Calculated properties

compound & case & method & remark & result \\
\hline
antiparallel SnSe2 bilayer at the midpoint of the sliding path from AbC AcB to AbC BaC & strain: -4% biaxial, stacking order: bottom → top, anions: uppercase & r2SCAN+rVV10 & not checked against measurements & relative energy ΔE (reference: AbC AcB stacking) 14.73 meV per unit cell; interlayer spacing d (between the facing atomic planes) 3.315 angstrom \\
reaction Ru(Me-amd)2(CO)2* + H* → Ru(Me-amd)(CO)2* + HMe-amd* on Ru/Si-terminated CsCl-type RuSi(110) & HMe-amd: N,N'-dimethylacetamidine, Me-amd: N,N'-dimethylacetamidinate & rev-vdW-DF2 & this method missed its lab check; the saddle is only one stage's, and another may be higher; DFT didn't follow the whole path & Ea relative to separately adsorbed reactants 0.40 eV \\
carbon-bridged OSG (SiCOH) with bridging CH2:O = 1:3 (model Si32C16O48H32) & reaction Si-O + NH3 → Si-NH2 + H-O of one molecule with one Si-O bond, a single typical 1.62 Å bond between the attacked Si (bound to 4 O) and the leaving O (bound to 2 Si, bond angle 144°) & r2SCAN on r2SCAN+rVV10 geometries & the same calculation in r2SCAN+rVV10 missed its lab check on reaction energies; the glass is a bond-switching model & reaction energy ΔE referenced to the isolated molecule and the bare glass, negative if favorable 1.37 eV \\
wurtzite Al0.75Sc0.25N with La on 8.33% of the cation sites & (0001) film at +1% biaxial strain, one quasi-random Al32Sc12La4N48 cell & r2SCAN & the same calculation in r2SCAN+rVV10 missed its lab check & high-frequency dielectric constant perpendicular to the c axis 5.26; ε∞,∥ 5.41 \\
splitting of a free TeO2Br molecule into neutral TeO2 and Br fragments & - & ωB97M-V//ωB97X-D3(BJ) & not checked against measurements & energy required to break the bond at T = 0 K 0.68 eV \\
polar orthorhombic (Pca21) HfO2 with Pb on 9.38% of the cation sites and compensating vacancies on 4.69% of the O sites & zero stress, one Hf29Pb3O61 special quasirandom structure (SQS) & PBEsol & not checked against measurements & mean electronic dielectric constant 5.34 \\
monoclinic hafnium dioxide & Co-for-Hf substitution, net spin moment: 5 μB for charge 0, 4 μB for charge -1 & HISS & the same atoms are lower as another defect; such values missed their lab check & emission linewidth at 0 K for electron capture by the 0 charge state 0.55 eV \\
gaseous V(NEtMe)3 & name: tris(ethylmethylamido)vanadium & r2SCAN-D4//ωB97X-D3(BJ) & not checked against measurements & ionization energy without geometry relaxation 6.08 eV; IP_ad (cation rearranges during geometry optimization) 5.38 eV; adiabatic EA 0.47 eV; anion vertical electron detachment energy (VEDE) 1.05 eV \\
substitutional sulfur impurity on a host site 2.2 Å below the stepped (211) face of iridium & - & r2SCAN+rVV10 on rescaled rev-vdW-DF2 geometries & the same calculation in rev-vdW-DF2 missed its lab check on pure metals; metastable, as the impurity lies over 1 eV lower away from the site & E_f(S_Ir) referenced to H2S(g) − H2(g) and solid Ir 2.05 eV; solute segregation energy (zero at the corresponding site 4.6 Å deep, negative where this site is more stable) -0.66 eV \\
reaction 3 Ir(EtCp)(cod)(g) + 5 SiH4(g) → Ir3Si5(s) + 3 cyclo[C(CHCH3)CHCHCHCH](g) + 3 CHCCCH(g) + 6 C2H2(g) + 41/2 H2(g) & cod: 1,5-cyclooctadiene & ωB97M-V with measured sublimation enthalpies and rev-vdW-DF2's formation energy of the solid & this method missed its lab check & reaction enthalpy ΔH at T = 298 K 25.28 eV \\
D019 Al3Y(0001) with one adsorbed O atom per cell & lateral cell area of 137 Å² & LAK + Boltzmann transport & the same calculation in r2SCAN missed its lab check on pure metals; includes a change of the whole surface's reconstruction & degree of diffuse electron scattering, 1 - p (0 when purely specular) 0.600; resistivity increase due to surface scattering times film thickness, per surface, for thick films 34.42 μΩ cm nm; non-specular (diffuse) scattering cross section per defect 38.7 Å²; excess ρ·t over the clean surface for a normalized defect density of 1 nm⁻² 22.19 μΩ cm nm \\
the gas-phase reaction Zn(SH)2 → Zn(SH) + SH & - & a collision-limit estimate on r2SCAN-D4//PBE0-D3(BJ) & not checked against measurements & upper bound on log10(k∞/s⁻¹) at 200 °C -20.5; upper bound on log10(k∞/s⁻¹) at 300 °C -13.9; upper bound on log10(k∞/s⁻¹) at 400 °C -9.2 \\